DFT results

| Formula | System | Functional | Remark | Energy to release F to an interstitial site 4.9 Å into amorphous SiO2, Fermi level at the CBM of amorphous ZrO2 [eV] |
|---|---|---|---|---|
| F-decorated O vacancy near the interface of amorphous ZrO2 on amorphous SiO2 | 0.3 Å into the a-ZrO2 from interface 1 | HSE06 hybrid DFT | one site in one model; not checked against measurements | 0.60 |